First-principles data

Crystal & Symmetry & Case & Theory & Remark & In 3d BE shift referenced to the mean over In sites in the pristine host [eV] \\
\hline
InGaZnO$_{4}$ & P2/m, #10 & zinc self-interstitial, Ga and Zn ordered in rows, charge +2, on the In site with 6 O at 2.17 to 2.23 Å, atom: In with 4 O at 2.05 to 2.12 Å, 3 Zn at 2.47 to 2.95 Å and 1 Ga at 2.95 Å, part of the defect & HSE06 ΔSCF on r²SCAN geometries & such values missed their lab check, which had only other elements; metastable, as the same atoms form a lower defect & 1.33 \\